DFT results

TlF (F-43m) was studied in revPBE, where its mean electron mass equals 0.58 m_e.